rev-vdW-DF2 predicts that CH3N(CH2)CH3(a) → CH3N(CH)CH3(a) + H(a) on RuAl(110)-Al/Ru (remark: not checked against measurements) has a ΔrE for separately adsorbed species of -0.35 eV.
RPBE//r2SCAN+rVV10 gives the reaction SnH2* → Sn* + H2(g) (elimination from an adsorbed fragment; the group's H leaves with one of its own H atoms) bridging the two atoms of one dimer (Si and Si) on otherwise H-covered Si(001)-2×1 (2.36 nm² cell) (remark: not checked against measurements) an energy change of reaction, final state = separated products of -0.01 eV.